* RuCu4Ni4 (I4/mmm): MACE-MPA-0 (machine-learned potential) C44 111.5 GPa, highest Γ-point phonon frequency of the simulation cell 231.9 cm-1, excess enthalpy over a mechanical mixture of I4/mmm RuNi8 and I4/mmm RuCu8 50.78 meV/atom, polycrystalline Poisson's ratio ν (Hill average) 0.317, speed of sound (longitudinal, polycrystalline) 5.314 km s⁻¹, speed of sound (shear waves, polycrystal) 2.749 km s⁻¹
* η2-AlCu, Ge_{Cu} center (site 3 of 3), 1 out of 15: HSE06 hybrid DFT DOS within ~0.4 eV of E_F 0.212 states/eV per atom
* ordered HfTa0.5Nb0.5Ge (Immm, orthorhombic), Zr_{Hf} center, 1 out of 10: DFT (PBEsol) energy of substitution -0.3 eV
* Pt2NiGe4 (11-20) surface (R-3m, rhombohedral), 9.8 Å thick: SOGGA DOS within ~0.2 eV of E_F 0.466 states/eV per atom
* θ-manganese mononitride (I4/mmm, tetragonal), Sb_{Mn} center, 1 out of 16: DFT-LDA DOS within ~0.4 eV of E_F 0.601 states/eV per atom, spin polarisation near the Fermi level -3.93 %, total spin magnetic moment of the cell 2.67 μB, highest spin moment of any atom 3.136 μB
* TiNb2Ge2 (100) surface (P4/mbm, tetragonal), 10.1 Å thick: r2SCAN meta-GGA surface formation energy 2.5 J/m2
* ordered Sr2.5Ca1.5NiS6 (R32, rhombohedral): PET-OMat-S (machine-learned potential) volume per atom 23 Å³/atom
* VW3Cr4 (P4/mmm), (110) surface, 10.5 Å film: r2SCAN+rVV10 surface formation energy 3.8 J/m2
* Sc3ZnAl3Ge2 (10-10) surface (P-62m, hexagonal), 5.9 Å thick: HISS DOS within ~0.2 eV of E_F 0.277 states/eV per atom
* ZnMoO4 (zinc molybdate) (P21/c, monoclinic), (010) face, 10.2 Å thick: r2SCAN+SOC IP 7.9 eV
* Sr8AuAs5 (I-4, tetragonal), neutral Au_{As} center (site 1 of 2), cell size N_atoms = 28: r2SCAN meta-GGA mean outward relaxation of the nearest neighbours around the defect 0.142 Å, maximum displacement of a host atom from its unrelaxed position 0.158 Å
* MnFe4Ni5 (P4/m, tetragonal): DFT (PBEsol) C13 140.2 GPa, C33 328.8 GPa, C44 144.6 GPa, highest spin moment of any atom 2.512 μB, polycrystalline Poisson's ratio ν (Hill average) 0.266, speed of sound (longitudinal, polycrystalline) 5.958 km s⁻¹
* MgAg3Ga3 (10-11) surface (R-3m, rhombohedral), 12.6 Å thick: DFT (PBEsol) electron work function 4.4 eV
* In2Ga4AlAs7 (R3m), neutral Al-on-Ga antisite (site 1 of 4), 56-atom cell, from the pure elements: r2SCAN meta-GGA energy of formation -0.3 eV
* IrAlF6 (R-3, rhombohedral), Rh_{Ir} center, 1 out of 4: r2SCAN meta-GGA energy of substitution -1.1 eV
* CoPTe (010) surface (Pca21, orthorhombic), 5.8 Å thick: DFT (PBEsol) calculated energy gap 0.4 eV
* Sc4Ni2GaGe4 (C2/m, monoclinic): r2SCAN meta-GGA volume per atom 17 Å³/atom
* ScInTe3 (Cmc21, orthorhombic), 2D sheet, 2-layer-thick film: rVV10 energy of cleavage 0.4 J/m2
* ordered Cd0.6Zn0.4Se0.2Te0.8 (11-20) surface (R3m, rhombohedral), 8.8 Å thick: r2SCAN meta-GGA electron affinity χ 3.7 eV
* SnPt2S4Se2 (P3m1, trigonal), neutral V_{S} center (site 4 of 4), 36-atom supercell, referenced to the pure elements: rVV10 energy of formation 2.1 eV
* ordered In0.875Ga0.125P0.75Sb0.25 (Cm, monoclinic), neutral V_{In} center (site 2 of 5), 32-atom supercell, referenced to the pure elements: DFT (PBEsol) energy of formation 2.5 eV
* PtAu3 (C2/m, monoclinic), neutral V_{Pt} center, cell size N_atoms = 32: WC DOS within ~0.4 eV of E_F 0.321 states/eV per atom
* Sn2PtS6, neutral V_{Sn} center in a sheet, 27-atom supercell, referenced to the pure elements: GAM (remark: doubtful: it includes the strain energy of another functional's geometry) energy of formation 3.9 eV
* B11 TiAu, Y_{Ti} center, 1 out of 16: r2SCAN meta-GGA energy of substitution 0.6 eV
* Li3NbO4 (lithium orthoniobate) (I-43m, cubic), Mn_{Li} center, 1 out of 12: DD-r2SCANH (remark: doubtful) calculated largest energy gap near the Fermi level 2.579 eV
* RbMg4P2As (P4/mmm, tetragonal), neutral V_{Mg} center, cell size N_atoms = 32: PBEsol+SOC (remark: doubtful: the moment doesn't fit the electron count, so bands are partly filled on this k-mesh) total spin magnetic moment of the cell 0.744 μB, highest spin moment of any atom 0.096 μB, maximum absolute site-resolved orbital moment m_orb 0.002 μB
* fcc Ir (Fm-3m): DFT (PBEsol) DOS within ~0.4 eV of E_F 0.901 states/eV per atom
* ScHfZn2 (110) surface (Fm-3m, cubic), 4.6 Å thick: HISS calculated energy gap 0.0 eV
* TeSe2 (C2, monoclinic), Sb_{Te} center, 1 out of 8: r2SCAN+D3(BJ) energy of substitution -0.1 eV
* CuAl2Se4 (P-42m, tetragonal), neutral V_{Al} center, 28-atom supercell, referenced to the pure elements: r2SCAN+SOC (remark: doubtful: it includes the strain energy of another functional's geometry) energy of formation 3.8 eV
* TiNb2Ga2 (100) surface (P4/mbm, tetragonal), 13.6 Å thick: mBEEF (remark: doubtful: it includes the strain energy of another functional's geometry) surface formation energy 2.6 J/m2
* Ga2AlNP2 (100) surface (I-4m2, tetragonal), 7.3 Å thick: HSE06 hybrid DFT average distance from each atom to its closest neighbor 2.128 Å, z_max − z_min of the slab's atomic positions 6.049 Å, minimum nearest-neighbour distance 1.915 Å